DFT results

When an O atom (neighbours Ga at 1.81 Å (which has 4 O), Zn at 2.11 Å (4 O), In at 2.24 Å (4 O), In at 2.49 Å (5 O); 2.14 Å from the defect) at an O vacancy (charge +2; the missing O was bonded to 2 In and 1 Ga; nearest metals In at 2.2 Å, Ga at 2.3 Å, In at 2.4 Å, In at 3.3 Å and Ga at 3.6 Å) in low-density amorphous InGaZnO4 (5.53 g/cm³) is calculated with HSE06 ΔSCF on r2SCAN geometries (remark: not checked against measurements; a learned potential made the glass; without the cell's charged background, about 0.2 eV higher per unit of positive charge), the O 1s XPS binding energy shift vs. the mean over O atoms in the defect-free film is 1.02 eV.
When an O atom (bonded to 4 In at 2.13 to 2.24 Å; 7.5 Å into the bixbyite In2O3 from the interface) in a stack of bixbyite In2O3(001) capped with amorphous Al2O3 is calculated with r2SCAN ΔSCF on HSE06 geometries (remark: atoms' shifts narrowly missed their lab check; one small model of the interface), the core-level O 1s binding-energy shift (relative to the mean line inside the bixbyite In2O3) is -0.06 eV.
When an O atom (of a hydroxyl; neighbours Zn at 2.16 Å (which has 5 O), In at 2.20 Å (6 O), In at 2.26 Å (6 O); H at 0.977 Å; 0.98 Å from the defect) at interstitial H (charge +1; as a hydroxyl; nearest metals Zn at 2.5 Å, Zn at 2.5 Å, In at 2.6 Å, Zn at 2.7 Å and In at 2.7 Å) in In-Ga-Zn oxide (amorphous, 1:1:4 metal atomic ratio) is calculated with LAK ΔSCF on r2SCAN geometries (remark: a learned potential made the glass; includes a lasting rearrangement of the glass; without the cell's charged background, about 0.2 eV higher per unit of positive charge), the O 1s XPS binding energy shift vs. the mean over O atoms in the defect-free film is 1.59 eV.
We ran PBEsol ΔSCF on HSE06+D3(BJ) geometries on an O atom (bonded to 5 Hf at 2.13 to 2.79 Å; 2.3 Å from the defect's centre; 6.1 Å into the amorphous HfO2 from the interface) at an O vacancy (charge +2; 6.1 Å into the amorphous HfO2 from the interface) in a stack of a-HfO2-coated MoS2 monolayer (remark: atoms' shifts narrowly missed their lab check; one small model of the interface; includes a wider rearrangement of the stack) and found that its O 1s CLS vs. mean BE inside defect-free a-HfO2 is 0.41 eV, its O 1s initial-state shift with respect to the average binding energy in the interior of the amorphous HfO2 without the defect is 0.58 eV and its core-hole relaxation contribution to the O 1s chemical shift vs. the defect-free a-HfO2 interior average is -0.17 eV.
We ran PBEsol ΔSCF on r2SCAN+rVV10 geometries on an O atom (bonded to H and C; donating an H bond to O) of intact adsorbed acetic acid on a-Al2O3 (7.2 OH/nm²) (areal coverage of 0.90 per square nanometer) (remark: not checked against measurements; one small patch, and a learned potential made the glass; the surface is metastable, as it has a lower form) and found that its O 1s core-level shift with respect to the O atom bound to H and C in gaseous AcOH is -1.09 eV.
When Sb at the Zr position (SbZr) in monoclinic zirconium(IV) oxide (charge +1, atom: O with 1 Sb at 2.03 Å and 3 Zr at 2.26 to 2.45 Å, 2.0 Å from the defect) is calculated with r2SCAN ΔSCF (remark: such values missed their lab check), the O 1s core-level shift relative to the same site in the perfect crystal is 0.63 eV, the ΔE_B(O 1s) relative to the perfect-crystal O site average is 0.85 eV, the initial-state O 1s binding-energy shift with respect to the corresponding site in the pristine crystal is 0.77 eV and the final-state relaxation contribution to the O 1s BE shift from the perfect-lattice value at the same site is -0.14 eV.
We ran HSE06 ΔSCF on r2SCAN geometries on an O atom (of a hydroxyl; neighbours In at 2.08 Å (which has 6 O), In at 2.18 Å (5 O), Zn at 2.27 Å (5 O); H at 1.010 Å; 1.01 Å from the defect) at interstitial H (charge +1; as a hydroxyl; nearest metals Zn at 2.5 Å, Zn at 2.5 Å, In at 2.5 Å, Ga at 2.8 Å and Ga at 2.8 Å) in In-Ga-Zn oxide (amorphous, 4:2:3 metal atomic ratio) (remark: a learned potential made the glass; without the cell's charged background, about 0.2 eV higher per unit of positive charge) and found that its O 1s XPS binding energy shift vs. the mean over O atoms in the defect-free film is 0.80 eV.
We ran PBEsol ΔSCF on HSE06 geometries on an O atom (bonded to 2 Si at 1.62 to 1.64 Å with an angle of 148°; 4.3 Å from the defect's centre; 1.0 Å into the amorphous SiO2 from the interface) at interstitial H (charge +1; 2.6 Å into the Si from the interface) in a stack of SiO2/Si(111) stack (remark: atoms' shifts narrowly missed their lab check; one small model of the interface) and found that its O 1s CLS vs. mean BE inside defect-free a-SiO2 is -0.69 eV, its O 1s initial-state shift with respect to the average binding energy in the interior of the amorphous SiO2 without the defect is 0.41 eV and its core-hole relaxation contribution to the O 1s chemical shift vs. the defect-free a-SiO2 interior average is -1.10 eV.
We ran PBEsol ΔSCF on r2SCAN+rVV10 geometries on an O atom (in C4H8O; bonded to C, and to Si of the surface) of reacted butanal (inserted into a surface Si-O bond) on dehydrated amorphous SiO2 surface exposing strained silicon atoms and bearing 1.4 free OH groups per square nanometer (areal coverage of 0.69 per square nanometer) (remark: not checked against measurements; one small patch, and a learned potential made the glass; the surface is metastable, as it has a lower form; other products may be lower) and found that its core-level O 1s binding-energy shift (relative to O bonded to C in gaseous butanal) is -0.20 eV.
We ran LAK ΔSCF on r2SCAN geometries on an O atom (neighbours In at 2.07 Å (which has 5 O), In at 2.23 Å (5 O), In at 2.23 Å (5 O), In at 2.45 Å (6 O); 2.59 Å from the defect) at interstitial H (charge -1; as H on metal; nearest metals In at 1.8 Å, In at 1.9 Å, In at 2.8 Å, In at 2.9 Å and In at 3.5 Å) in amorphous In2O3 (a-In2O3) (remark: not checked against measurements; a learned potential made the glass; usually not the lowest form at this charge; without the cell's charged background, about 0.2 eV higher per unit of positive charge) and found that its O 1s XPS binding energy shift vs. the mean over O atoms in the defect-free film is -0.39 eV.
We ran HSE06 ΔSCF on r2SCAN geometries on an O atom (neighbours Ga at 1.86 Å (which has 5 O), Zn at 1.94 Å (4 O), Ga at 2.00 Å (5 O), Zn at 2.08 Å (4 O)) in In-Ga-Zn oxide (amorphous, 3:1:2 metal atomic ratio) (pristine, quenched model 2) (remark: not checked against measurements; a learned potential made the glass) and found that its O 1s XPS binding energy shift vs. the mean over O atoms in the defect-free film is 0.66 eV.
When an O atom (neighbours Ga at 1.81 Å (which has 4 O), Ga at 1.89 Å (5 O), Zn at 2.07 Å (5 O), Zn at 2.43 Å (5 O); 2.55 Å from the defect) at an O vacancy holding one H (charge -1; as H on metal; the missing O was bonded to 1 In, 2 Ga and 1 Zn; nearest metals Ga at 1.6 Å, In at 1.8 Å, Ga at 2.1 Å, Zn at 2.6 Å and Zn at 3.6 Å) in In-Ga-Zn oxide (amorphous, 1:2:1 metal atomic ratio) is calculated with HSE06 ΔSCF on r2SCAN geometries (remark: not checked against measurements; a learned potential made the glass; metals trap two of the electrons, and in HSE06 such forms are almost never as stable as charge +1; without the cell's charged background, about 0.2 eV higher per unit of positive charge), the O 1s XPS binding energy shift vs. the mean over O atoms in the defect-free film is -0.75 eV.
When an O atom (bonded to 1 Hf at 2.02 Å and 2 In at 2.08 to 2.19 Å; 0.3 Å into the amorphous HfO2 from the interface) in a stack of HfO2/In-terminated InP(001) is calculated with PBEsol ΔSCF on HSE06 geometries (remark: atoms' shifts narrowly missed their lab check; one small model of the interface), the O 1s binding energy shift relative to the average inside the amorphous HfO2 is 0.01 eV, the initial-state contribution to the O 1s core-level shift relative to the mean line inside the amorphous HfO2 is 0.44 eV and the final-state contribution to the O 1s core-level shift relative to the mean line inside the amorphous HfO2 is -0.43 eV.
When an O atom (bonded to 2 Ga at 1.93 to 1.99 Å and 2 Zn at 2.11 Å; 3.9 Å from the defect's centre; 3.9 Å into the amorphous InGaZnO4 from the interface) at N on O's site with added H (charge 0; 0.6 Å into the amorphous InGaZnO4 from the interface) in a stack of a-SiO2-coated a-InGaZnO4 (model structure 2) is calculated with PBEsol ΔSCF on HSE06 geometries (remark: atoms' shifts narrowly missed their lab check; one small model of the interface), the O 1s CLS vs. mean BE inside defect-free a-InGaZnO4 is 0.64 eV, the O 1s initial-state shift with respect to the average binding energy in the interior of the amorphous InGaZnO4 without the defect is 0.74 eV and the core-hole relaxation contribution to the O 1s chemical shift vs. the defect-free a-InGaZnO4 interior average is -0.10 eV.
We ran HSE06 ΔSCF on r2SCAN geometries on interstitial H (H_{i}) in argutite (germanium(IV) oxide) (charge +1, atom: O with 1 H at 0.99 Å and 3 Ge at 2.01 to 2.06 Å, 1.0 Å from the defect) (remark: such values missed their lab check) and found that its O 1s core-level shift (CLS) referenced to the ideal bulk crystal is 2.27 eV.
We ran r2SCAN ΔSCF on an O atom (bonded to 2 Hf at 2.09 to 2.72 Å and 3 Mo at 2.12 to 2.16 Å; 1.4 Å outside the electrode's outer plane) in a stack of monoclinic HfO2(010) between Mo(110) electrodes (remark: atoms' shifts narrowly missed their lab check; one small model of the interface; the shift's zero is unsure by a few tenths of an eV) and found that its O 1s peak shift towards higher binding energy from the average position in monoclinic HfO2(010) at 3 to 5.5 Å from the metal surface is 0.02 eV.
We ran r2SCAN ΔSCF on an O atom (neighbours Ga at 1.83 Å (which has 4 O), Zn at 1.85 Å (3 O), Zn at 1.94 Å (3 O); 2.5 Å from the defect) at an O vacancy holding one H (charge +1; as H on metal; the missing O was bonded to 2 Ga and 1 Zn; nearest metals Ga at 1.8 Å, Zn at 2.3 Å, Ga at 2.3 Å, Zn at 3.1 Å and Ga at 3.1 Å) in In-Ga-Zn oxide (amorphous, 1:3:6 metal atomic ratio) (remark: not checked against measurements; a learned potential made the glass; without the cell's charged background, about 0.2 eV higher per unit of positive charge) and found that its O 1s XPS binding energy shift vs. the mean over O atoms in the defect-free film is 0.32 eV.
When an O atom (neighbours Ga at 1.84 Å (which has 4 O), Ga at 1.89 Å (4 O), Ga at 2.01 Å (6 O)) in amorphous Ga2O3 (a-Ga2O3) (pristine, quenched model 3) is calculated with LAK ΔSCF on r2SCAN geometries (remark: not checked against measurements; a learned potential made the glass), the O 1s XPS binding energy shift vs. the mean over O atoms in the defect-free film is -0.55 eV.
We ran r2SCAN ΔSCF on r2SCAN+rVV10 geometries on an O atom (in CH2O; bonded to C, and to 2 Hf of the surface) of reacted HCHO (turned into CH3O2 (with OH from the slab, on Hf)) on a-HfO2 (6.7 OH/nm²) (areal coverage of 0.84 per square nanometer) (remark: not checked against measurements; one small patch, and a learned potential made the glass; other products may be lower) and found that its O 1s XPS chemical shift referenced to the O atom bonded to C in the free HCHO molecule is -3.71 eV, its O 1s initial-state shift vs. C-bound O in HCHO(g) is -0.99 eV and its O 1s BE shift due to final-state effects, referenced to O bound to C in HCHO vapor is -2.72 eV.
When an O atom (bonded to 1 H at 0.99 Å, 1 Si at 1.67 Å and 1 Ti at 2.19 Å; bonded to the added H; 2.1 Å into the amorphous SiO2 from the electrode's outer plane) at interstitial H (2.3 Å into the amorphous SiO2 from the electrode's outer plane) in a stack of pair of (001) TiN electrodes separated by amorphous HfO2 and amorphous SiO2 (stack enriched in O by 1.7 atoms/nm²) is calculated with PBEsol ΔSCF on r2SCAN geometries (remark: atoms' shifts narrowly missed their lab check; one small model of the interface; the shift's zero is unsure by a few tenths of an eV; includes this model's interface dipole), the O 1s XPS peak shift toward higher binding energy relative to the mean line of defect-free a-HfO2 at 3–5.5 Å from the metal is 1.75 eV, the O 1s initial-state BE shift relative to the average for atoms between 3 and 5.5 Å from the metal in pristine amorphous HfO2 is 0.59 eV and the O 1s ΔBE, final-state part (ref. mean line 3–5.5 Å from the metal in defect-free a-HfO2) is 1.16 eV.
We ran r2SCAN ΔSCF on r2SCAN+rVV10 geometries on an O atom (bonded to N, and to Mo of the surface) of intact adsorbed N2O on Mo(110) with one threefold-site O atom per two top-layer Mo atoms (2×1 periodicity) (areal coverage of 0.89 per square nanometer) (remark: not checked against measurements; at best metastable, as a reacted form is lower) and found that its O 1s core-level shift (CLS) from O bound to N in gas-phase N2O after conversion to the vacuum scale by adding the adsorbate-free surface's work function is -5.86 eV, its O 1s CLS in the initial-state approximation, relative to O bonded to N in gas-phase N2O, after addition of the adsorbate-free slab's work function is -1.04 eV and its O 1s final-state shift (screening part only) vs. N-bonded O in N2O(g), after adding the adsorbate-free surface work function is -4.82 eV.
When an O atom (bonded to 1 Al at 1.87 Å and 3 Hf at 2.18 to 2.21 Å; bonded to the added Al; 4.4 Å into the monoclinic HfO2(010) from the electrode's outer plane) at Al on Hf's site (3.4 Å into the monoclinic HfO2(010) from the electrode's outer plane) in a stack of monoclinic HfO2(010) sandwiched between TiN(001) electrodes with an excess of 7.5 O atoms/nm² is calculated with r2SCAN ΔSCF (remark: atoms' shifts narrowly missed their lab check; one small model of the interface), the ΔE_B(O 1s) relative to the same atom in the defect-free system is 0.57 eV.
We ran r2SCAN ΔSCF on HSE06 geometries on an O atom (bonded to 2 Si at 1.62 to 1.64 Å with an angle of 132°; 4.3 Å from the defect's centre; 5.4 Å into the amorphous SiO2 from the interface) at an O vacancy (charge +2; 4.0 Å into the amorphous SiO2 from the interface) in a stack of SiO2 on (11-20)-oriented SiC (4H polytype) (remark: atoms' shifts narrowly missed their lab check; one small model of the interface; not converged with the cell's size) and found that its ΔE_B(O 1s) relative to the same atom in the defect-free system is 1.10 eV.
When an O atom (neighbours In at 2.05 Å (which has 4 O), In at 2.16 Å (6 O), In at 2.38 Å (6 O), In at 2.41 Å (6 O); 1.82 Å from the defect) at an O vacancy (charge +2; the missing O was bonded to 3 In; nearest metals In at 2.2 Å, In at 2.4 Å, In at 2.6 Å, In at 3.2 Å and Zn at 3.3 Å) in amorphous In-Zn oxide (In:Zn = 2:1) is calculated with LAK ΔSCF on r2SCAN geometries (remark: not checked against measurements; a learned potential made the glass; without the cell's charged background, about 0.2 eV higher per unit of positive charge), the O 1s XPS binding energy shift vs. the mean over O atoms in the defect-free film is 0.51 eV.